Computed values

[GGA-PBEsol] ScBi2AlO6 (space group R3), Cd substituting for Bi (site 1 of 2), 25% Cd (remark: doubtful): total magnetic moment per cell = 0.979 Bohr magnetons
[GGA-PBE] CdZnS2 (space group P3m1), N substituting for S (next to 3 Cd and 1 Zn), 25% N (remark: doubtful: the moment doesn't fit the electron count, so bands are partly filled on this k-mesh): total magnetic moment per cell = 0.706 Bohr magnetons, highest spin moment of any atom = 0.407 Bohr magnetons